Simulation summary

Calculations on Sr2MgWO6 (strontium magnesium tungsten oxide) [R-3, No. 148] with r2SCAN yield a density ρ of 6.43 g/cm³ and a crystal binding energy relative to isolated atoms of 6.05 eV/atom.
With HSE06, we obtain for Na6HfO5 (sodium hafnium oxide) [I4mm, No. 107] a computed min. direct gap of 4.00 eV, a density ρ of 4.15 g/cm³ and a signed distance to the hull of all other phases (positive above) of 13 meV per atom.
With HSE06, we obtain for AgAuCl4 [C2/c] a computed E_gap of 2.09 eV.
With r2SCAN, we obtain for Rb3Mn4CuP4 (rubidium manganese copper phosphide) [I4/mmm, No. 139] a density ρ of 3.99 g/cm³, a signed distance to the hull of all other phases (positive above) of 2 meV per atom and a crystal binding energy relative to isolated atoms of 3.29 eV/atom.